DFT results

Co8Ta in No. 139, (101)-oriented surface, 9.6 Å film / DFT-HSE06 (remark: doubtful: it includes the strain energy of another functional's geometry) / surface energy: 2.1 J/m²
NaLi2LaP2 in P-3m1, (10-10) surface, 11.1 Å film / DFT-HSE06 / surface energy: 1.2 J/m²
ZrHf2N in No. 65, (100)-oriented surface, 4.8 Å film / r2SCAN+SOC / surface energy: 1.9 J/m²
Ni8Co4Fe in No. 12, (100)-oriented surface, 3.9 Å film / DFT-PBEsol / surface energy: 2.9 J/m²
SnBa2Te3 in No. 15, (001)-oriented surface, 13.6 Å film / DFT-PBEsol / surface energy: 0.3 J/m²
Pt4Mo5 in No. 139, (110)-oriented surface, 17.7 Å film / PET-OMAD-S (machine-learned potential) / surface energy: 2.3 J/m²
MoPt2 in Immm, (110) surface, 11.3 Å film / EAM (force field) / surface energy: 2.1 J/m²
Al3Pd2Co in No. 123, (110)-oriented surface, 8.2 Å film / DFT-r2SCAN (remark: doubtful: it includes the strain energy of another functional's geometry) / surface energy: 1.6 J/m²